{"formula": "Al2SnI4Br2", "sg": "P1", "xc": "r2SCAN", "remark": "doubtful: it includes the strain energy of another functional's geometry", "enthalpy of mixing ΔH_mix from the R3 end members Al2SnI6 and Al2SnBr6 [meV/atom]": -1.549}
{"formula": "Al2SnI2Br4", "sg": "P1", "xc": "LDA", "remark": "doubtful: it includes the strain energy of another functional's geometry", "enthalpy of mixing ΔH_mix from the R3 end members Al2SnI6 and Al2SnBr6 [meV/atom]": 1.477}